BEEF-vdW run on Pt3Rh (space group Pm-3m) finished: calculated energy gap = 0.0 eV